DFT results

harmonic transition-state theory on r2SCAN+rVV10//rev-vdW-DF2 predicts that the surface reaction Ir(CH2CHCH2)2* + O* ⟶ Ir(CH2CHCH2)(CH2CHCH)* + OH* on the Ir(111) slab (remark: the same calculation in rev-vdW-DF2 missed its lab check on barriers; the barrier may be far too high, as the path may not begin at the reactant's lowest pose) has a 200 °C forward rate constant per site at unit coverages, log10(k/s⁻¹) of -1.6, a 300 °C forward rate constant per site at unit coverages, log10(k/s⁻¹) of 1.0, a 400 °C forward rate constant per site at unit coverages, log10(k/s⁻¹) of 2.9 and a log₁₀(k_−1/s⁻¹), reverse step, per site with θ = 1 for each reacting adsorbate, T = 300 °C of -0.6.
harmonic transition-state theory on rev-vdW-DF2 predicts that the elementary step Al(CH3CH(CH2)CH3)I* → I* + Al(CH3CH(CH2)CH3)* on the Al/Sc termination of Al3Sc(111) (remark: this method missed its lab check on barriers) has a log10(kf/s⁻¹) at 200 °C of 11.8, a log10(kf/s⁻¹) at 300 °C of 11.9, a log10(kf/s⁻¹) at 400 °C of 12.0 and a log₁₀(k_−1/s⁻¹), reverse step, per site with θ = 1 for each reacting adsorbate, T = 300 °C of 11.0.
harmonic transition-state theory on optB88-vdW//rev-vdW-DF2 predicts that the reaction Ru(C2H5)Cp(CO)2* → Ru(CH3CH)Cp(CO)2* + H* on Ru(0001) precovered with 7.5 H per nm² (slab cell with a surface area of 1.59 nm²) (remark: the same calculation in rev-vdW-DF2 missed its lab check on clean surfaces' barriers; may be too fast, as any rise to the separated fragments isn't counted) has a log10(kf/s⁻¹) at 200 °C of 11.2, a log10(kf/s⁻¹) at 300 °C of 11.5, a log10(kf/s⁻¹) at 400 °C of 11.8 and a log10 of the reactive sticking coefficient at 300 °C, neglecting site blocking by the layer of 0.0.
harmonic transition-state theory on rev-vdW-DF2 predicts that cyclo[C(CHCH)CHCHCHCHCH]_ad + O_ad → cyclo[C(CHC)CHCHCHCHCH]_ad + OH_ad on the (111) surface of Mo (remark: this method missed its lab check on barriers) has a 200 °C forward rate constant per site at unit coverages, log10(k/s⁻¹) of 7.4, a 300 °C forward rate constant per site at unit coverages, log10(k/s⁻¹) of 8.5, a 400 °C forward rate constant per site at unit coverages, log10(k/s⁻¹) of 9.2 and a log₁₀(k_−1/s⁻¹), reverse step, per site with θ = 1 for each reacting adsorbate, T = 300 °C of 9.2.
harmonic transition-state theory on RPBE//rev-vdW-DF2 gives the dissociation of adsorbed CHOH into adsorbed COH and H on Rh(111) a log10(kf/s⁻¹) at 200 °C of 12.6, a log10(kf/s⁻¹) at 300 °C of 12.6, a log10(kf/s⁻¹) at 400 °C of 12.7 and a log₁₀(k_−1/s⁻¹), reverse step, per site with θ = 1 for each reacting adsorbate, T = 300 °C of 4.4.
harmonic transition-state theory on optB88-vdW//rev-vdW-DF2 predicts that the reaction SiF2N(CH3)2* → N(CH3)2* + SiF2* on Si-terminated hexagonal MoSi2(10-11) (remark: the same calculation in rev-vdW-DF2 missed its lab check on barriers) has a log10(kf/s⁻¹) at 200 °C of 6.3, a log10(kf/s⁻¹) at 300 °C of 7.5, a log10(kf/s⁻¹) at 400 °C of 8.4 and a log₁₀(k_−1/s⁻¹), reverse step, per site with θ = 1 for each reacting adsorbate, T = 300 °C of 7.3.
harmonic transition-state theory on rev-vdW-DF2 predicts that the reaction of adsorbed H2O with adsorbed I to form adsorbed HI and OH on silicon-terminated RhSi(011) (MnP-type structure with b < a < c) (remark: this method missed its lab check on barriers; a lower minimum lies just before the saddle; the saddle is mainly another motion than the bond's breaking) has a 200 °C forward rate constant per site at unit coverages, log10(k/s⁻¹) of 8.2, a 300 °C forward rate constant per site at unit coverages, log10(k/s⁻¹) of 8.9 and a 400 °C forward rate constant per site at unit coverages, log10(k/s⁻¹) of 9.4.
harmonic transition-state theory on rev-vdW-DF2 predicts that SiH2N(C(CH3)(NCH3))(CH3)* → Me-amd* + SiH2* on the Ru/Si-terminated (110) surface of CsCl-type RuSi (Me-amd: N,N'-dimethylacetamidinate) (remark: this method missed its lab check on barriers) has a log10(kf/s⁻¹) at 200 °C of 5.8, a log10(kf/s⁻¹) at 300 °C of 7.0, a log10(kf/s⁻¹) at 400 °C of 7.8 and a log₁₀(k_−1/s⁻¹), reverse step, per site with θ = 1 for each reacting adsorbate, T = 300 °C of 9.1.
harmonic transition-state theory on RPBE//rev-vdW-DF2 predicts that NH3_ad → NH2_ad + H_ad on δ-Ni2Si (100) (Ni-terminated, axes b < a < c) has a log10(kf/s⁻¹) at 200 °C of -4.0, a log10(kf/s⁻¹) at 300 °C of -1.2, a log10(kf/s⁻¹) at 400 °C of 0.7, a log₁₀(k_−1/s⁻¹), reverse step, per site with θ = 1 for each reacting adsorbate, T = 300 °C of 1.6 and a base-10 logarithm of the reactive sticking coefficient at 300 °C of -10.0.
harmonic transition-state theory on rev-vdW-DF2 predicts that the reaction C2H2* → 2 CH* on Ni/Si-terminated NiSi(010) (axes b < a < c) (remark: this method missed its lab check on barriers; the barrier may be too low, as DFT didn't follow the whole path) has a log10(kf/s⁻¹) at 200 °C of 1.5, a log10(kf/s⁻¹) at 300 °C of 3.5, a log10(kf/s⁻¹) at 400 °C of 4.9, a log₁₀(k_−1/s⁻¹), reverse step, per site with θ = 1 for each reacting adsorbate, T = 300 °C of 2.8 and a base-10 logarithm of the reactive sticking coefficient at 300 °C of 0.0.